DFT results

* Ni3Cu2Co2 (C2/m): PBEsol+SOC net magnetic moment μ 0.67 μB per atom